Computed values

[r2SCAN+rVV10] monoclinic In23CmAs8Se24 (Cm, monoclinic): density = 5.43 g/cm^3, formation energy with respect to competing phases = 49 meV/atom, atomization energy per atom = 3.35 eV per atom
[r2SCAN meta-GGA] tetragonal Al8Re5 (I4/m, tetragonal): density = 10.21 g/cm^3, atomization energy per atom = 5.31 eV per atom, DOS(EF) = 0.627 per eV per atom
[r2SCANh] triclinic InCd16Ge8Si8P31 (P1, triclinic): density = 4.34 g/cm^3
[r2SCAN meta-GGA] tetragonal ordered Hf0.5Zr0.5FeRuSi (P-4m2, tetragonal): density = 9.66 g/cm^3, formation energy with respect to competing phases = 224 meV/atom, atomization energy per atom = 5.94 eV per atom
[r2SCAN+rVV10] monoclinic ordered AgAlTe0.5S1.5 (C2, monoclinic): density = 4.45 g/cm^3, formation energy with respect to competing phases = 70 meV/atom, atomization energy per atom = 3.94 eV per atom
[r2SCAN meta-GGA] tetragonal Ga10Pt2Ni3 (P4/mbm, tetragonal): density = 8.93 g/cm^3, atomization energy per atom = 4.01 eV per atom, DOS(EF) = 0.29 per eV per atom
[r2SCAN meta-GGA] hexagonal Au3CuY4Si4 (P63/mmc, hexagonal): density = 7.69 g/cm^3, formation energy with respect to competing phases = 2 meV/atom, atomization energy per atom = 4.98 eV per atom, DOS(EF) = 0.43 per eV per atom
[r2SCAN+rVV10] trigonal Ti13Se10S16 (P-3m1, trigonal): density = 4.05 g/cm^3, formation energy with respect to competing phases = 37 meV/atom, atomization energy per atom = 4.99 eV per atom, DOS(EF) = 0.21 per eV per atom
[r2SCAN meta-GGA] Pd4InGa3 (R3): density = 9.96 g/cm^3, formation energy with respect to competing phases = 24 meV/atom, atomization energy per atom = 4.02 eV per atom, DOS(EF) = 0.28 per eV per atom
[r2SCAN+rVV10] orthorhombic VCdO3Cl (Pnma, orthorhombic): density = 4.61 g/cm^3, formation energy with respect to competing phases = 109 meV/atom, atomization energy per atom = 4.69 eV per atom
[DFT (PBEsol)] rhombohedral NbSr3LiO6 (R-3c, rhombohedral): density = 5.01 g/cm^3, formation energy with respect to competing phases = -17 meV/atom
[r2SCAN meta-GGA] BaSr3Te2Se2 (R3m): density = 4.74 g/cm^3, formation energy with respect to competing phases = 32 meV/atom, atomization energy per atom = 4.32 eV per atom
[r2SCAN meta-GGA] YAl3C3 (Pnma): density = 3.90 g/cm^3, formation energy with respect to competing phases = -82 meV/atom, atomization energy per atom = 5.83 eV per atom
[r2SCAN meta-GGA] La5O4Se2F2 (R-3m): density = 6.19 g/cm^3, formation energy with respect to competing phases = 20 meV/atom, atomization energy per atom = 6.46 eV per atom, DOS(EF) = 0.19 per eV per atom
[r2SCAN meta-GGA] orthorhombic zinc orthoborate (Zn3(BO3)2) (Pnnm, orthorhombic): density = 5.00 g/cm^3, formation energy with respect to competing phases = 63 meV/atom, atomization energy per atom = 5.12 eV per atom
[r2SCAN meta-GGA] RbMgSb (P4/nmm): density = 3.75 g/cm^3, formation energy with respect to competing phases = -114 meV/atom, atomization energy per atom = 2.41 eV per atom
[r2SCAN+rVV10] PbHfO4 (Cmmm): density = 9.43 g/cm^3, formation energy with respect to competing phases = 41 meV/atom, atomization energy per atom = 5.93 eV per atom
[r2SCAN meta-GGA] trigonal ScLi3I6 (P31m, trigonal): density = 3.82 g/cm^3, atomization energy per atom = 2.97 eV per atom
[r2SCAN meta-GGA] monoclinic V2Zr2C3 (C2/m, monoclinic): density = 6.12 g/cm^3, formation energy with respect to competing phases = 4 meV/atom, atomization energy per atom = 7.04 eV per atom, DOS(EF) = 0.40 per eV per atom
[r2SCAN meta-GGA] tetragonal MgSrSi4O10 (P4/ncc, tetragonal): density = 2.95 g/cm^3, formation energy with respect to competing phases = 41 meV/atom, atomization energy per atom = 6.24 eV per atom
[r2SCAN meta-GGA] trigonal Yb2C (P-3m1, trigonal): density = 8.54 g/cm^3, formation energy with respect to competing phases = 91 meV/atom, atomization energy per atom = 4.00 eV per atom, DOS(EF) = 1.62 per eV per atom
[r2SCAN meta-GGA] triclinic Ti4Rb18O17 (P-1, triclinic): density = 3.77 g/cm^3, formation energy with respect to competing phases = 12 meV/atom, atomization energy per atom = 4.18 eV per atom
[r2SCAN+rVV10] orthorhombic PtK2P2 (Cmcm, orthorhombic): density = 4.63 g/cm^3, formation energy with respect to competing phases = 251 meV/atom, atomization energy per atom = 3.42 eV per atom, DOS(EF) = 0.57 per eV per atom
[r2SCAN meta-GGA] trigonal HgTa2C (P-3m1, trigonal): density = 15.37 g/cm^3, formation energy with respect to competing phases = 106 meV/atom, atomization energy per atom = 6.42 eV per atom, DOS(EF) = 0.37 per eV per atom